Nb3Ag in Cmmm, no. 65
functional: r2SCAN
compression modulus: 156 GPa